Q: What does DFT (r2SCAN) give for Ti2Ni9As [P4/mmm]?
A: The 400–700 nm absorption cross section per volume of a sphere in water in the small-particle limit is 9.7 μm²/μm³ and the 700–1350 nm absorption cross section per volume of a sphere in water in the small-particle limit is 2.4 μm²/μm³.

Q: What does r2SCAN + SOC give for cubic CaY2O4 [Fd-3m, no. 227]?
A: The spin-orbit-induced spin splitting in the valence band is 0.00 meV, the valence-band spin-splitting coefficient α is 0.00 eV Å, the spin splitting ΔCB is 0.00 meV and the SOC-induced spin-splitting parameter α (conduction band) is 0.00 eV Å.

Q: What does r2SCAN+rVV10 give for tetragonal BaAgTe2S4 [I-42m, no. 121]?
A: The interband contribution to ε2 at 3 eV is 4.4 and the interband contribution to ε2 at 5 eV is 6.2.

Task: estimate the DFT (r2SCAN) result for trigonal CaEuCu2Sb2 [P-3m1, no. 164].
Answer: magnetization 0.57 T and spin polarisation at the Fermi level 89 %

Task: estimate the DFT (r2SCAN) result for BaCu2RhF8 [C2/m] (remark: elastically unstable).
Answer: density 4.99 g/cm3

Task: estimate the DFT (r2SCAN) result for monoclinic La3FeC4 [C2/m, no. 12].
Answer: site-projected magnetic moment of Fe 1.11 μ_B

Q: What does DFT (r2SCAN) give for rhombohedral Sc2MgAu4Zn [R-3m, no. 166]?
A: The 3d-projected local density of states at the Fermi level per eV per scandium atom is 0.95, the 5d-projected local density of states at the Fermi level per eV per gold atom is 0.077 and the 3d-projected local density of states at the Fermi level per eV per zinc atom is 0.006.

Q: What does DFT (r2SCAN) give for monoclinic La2RhGa2 [C2/m, no. 12]?
A: The interband contribution to ε2 at 0.5 eV is 56, the interband contribution to ε2 at 0.75 eV is 47, the interband contribution to ε2 at 1 eV is 40, the interband contribution to ε2 at 1.25 eV is 29, the interband contribution to ε2 at 1.5 eV is 24 and the interband contribution to ε2 at 2 eV is 21.

Task: estimate the DFT (r2SCAN) result for rhombohedral Ca2IrCu3 [R-3m, no. 166].
Answer: interband contribution to ε2 at 3 eV 9.2 and interband contribution to ε2 at 5 eV 6.5

Task: estimate the DFT (r2SCAN) result for orthorhombic YMg14Si [Amm2, no. 38].
Answer: (ρλ)_max (worst transport axis) 26.2 ×10⁻¹⁶ Ω m²

Q: What does DFT (r2SCAN) give for tetragonal Ni2PdCu [P4/mmm, no. 123]?
A: The shear modulus G is 74.8 GPa, the Young's modulus is 198 GPa, the Poisson's coefficient ν is 0.32, the density is 9.99 g/cm3, the bulk modulus is 188 GPa and the universal anisotropy factor AU is 1.1.

Task: estimate the DFT (r2SCAN) result for PmRhTeO6 [P-31c].
Answer: Te 5p electron count per atom (filled states) 1.2, VBM-referenced center of mass of the occupied Te 5p partial DOS -6.66 eV, O 2p electron count per atom (filled states) 4.9 and VBM-referenced center of mass of the occupied O 2p partial DOS -3.84 eV

Task: estimate the r2SCAN+U result for Magnéli phase Ti7O13.
Answer: conduction-band effective mass 7° off the ac-plane normal 1.4 m0, effective electron mass at 6° to the a direction 4.9 m0 and effective electron mass at 2° to the ab-plane normal 21 m0

Q: What does DFT (r2SCAN) give for inverse Heusler Mn2CoSi [F-43m, no. 216]?
A: The Fermi-level density of states is 0.46 per eV per atom.

Task: estimate the r2SCAN+rVV10 result for Cu2GeTe3 [Imm2].
Answer: reflectance trough wavelength 650 nm and reflectance at the dip minimum 30 %

Q: What does r2SCAN+rVV10 give for Tl3PmDy2S6 [C2/m]?
A: The formation energy is -1.72 eV per atom.